Simulation summary

Q: What does HSE06 give for Al<sub>4</sub>CdSb<sub>4</sub>Te (R3m, rhombohedral)?
A: The V/N is 30.4 Å³/atom.

Task: estimate the optB86b-vdW result for PdAgMn<sub>4</sub>Nb<sub>6</sub> (I4/mmm, tetragonal).
Answer: heat of formation -0.07 eV/atom

Q: What does r2SCAN give for Zn<sub>2</sub>BeCdS<sub>4</sub> (P3m1, trigonal) (shear strain of +4.5% between the [1-100] and [0001] directions)?
A: The low-frequency dielectric constant is 8.7.

Task: estimate the HSE06 result for TiTaCo2Si2 (Amm2) (-3.6% biaxial strain in the (010) plane).
Answer: calculated energy band gap 0.00 eV

Task: estimate the PBEsol result for GaCuZr<sub>4</sub> (I422, tetragonal).
Answer: basal-plane ρλ 18.70 10⁻¹⁶ Ω m², ρ<sub>0λ</sub> along c 18.10 10⁻¹⁶ Ω m², ν (Hill average) 0.363, aggregate compressional wave velocity V<sub>P</sub> 4.747 km/s, aggregate shear-wave velocity V<sub>S</sub> 2.198 km/s and θ<sub>D</sub> from elastic constants 276.3 K

Q: What does MACE-MPA-0+D3(BJ) (machine-learned potential) give for γ-gallium selenide (R3m, rhombohedral) (under uniaxial strain of +0.8% in the [1-100] direction)?
A: The strain-induced change in total energy is 0.384 meV atom⁻¹ and the σ<sub>uniaxial</sub> (tensile > 0) is 0.625 GPa.

Task: estimate the PBEsol+DMFT result for Co<sub>2</sub>CaAs<sub>2</sub> (P-3m1, trigonal).
Answer: maximum long-time d-shell magnetic moment in the paramagnetic phase 0.247 Bohr magnetons, largest instantaneous d-shell magnetic moment 1.447 Bohr magnetons and mass enhancement factor 1.445

Q: What does MACE-MPA-0 (machine-learned potential) give for AlRuSr<sub>2</sub>O<sub>6</sub> (Fm-3m, cubic) (+0.5% equibiaxial strain in (001)) (remark: not the ground state; without LO-TO splitting)?
A: The highest Γ-point phonon frequency is 727 cm-1.

Q: What does LDA give for rhombohedral tungsten disulfide (under uniaxial strain of -0.8% in the [1-100] direction)?
A: The calculated minimum direct energy gap is 1.959 eV.
Experiment gives unstrained WS2 (3R, R3m) a smallest direct gap of 2.06 eV (77 K, A exciton transition energy, exciton binding not added).

Q: What does HSE06 give for Si<sub>6</sub>Sn<sub>2</sub>CGe<sub>3</sub> (Fmm2, orthorhombic)?
A: The m<sub>h</sub>* (harmonic average over directions) is 0.281 m0, the G<sub>H</sub> is 48.59 GPa, the isotropic Young's modulus in the Voigt–Reuss–Hill (VRH) scheme is 121.2 GPa, the maximum phonon frequency at Γ (simulation cell) is 682.8 cm-1, the ΔE<sub>mix</sub> vs. Fmm2 Si<sub>2</sub>CGe and Fmm2 Si<sub>2</sub>SnGe is 40.33 meV atom⁻¹ and the ν (Hill average) is 0.247.

Q: What does PBEsol give for Al<sub>5</sub>InP<sub>6</sub> (R3, rhombohedral)?
A: The low-frequency dielectric constant is 11.1.

Q: What does TM give for Cd<sub>4</sub>SeS<sub>2</sub>Te (Pm, monoclinic)?
A: The electron effective mass is 0.11 m0.

Q: What does r2SCAN+D4 give for AlGa3CO4 (Cc)?
A: The m<sub>h</sub>* (harmonic average over directions) is 1.089 m0.

Task: estimate the HSE06 result for PtPdNa<sub>2</sub>P<sub>2</sub>S<sub>8</sub> (Fmmm, orthorhombic).
Answer: calculated energy band gap 2.17 eV

Q: What does TASK give for CsK3Au2Sb2 (Pm)?
A: The calculated minimum direct energy gap is 1.859 eV.

Q: What does RS-DDH give for AlBN<sub>2</sub> (P-4m2, tetragonal) (shear strain of +0.75% between the [100] and [001] directions)?
A: The calculated energy band gap is 4.81 eV.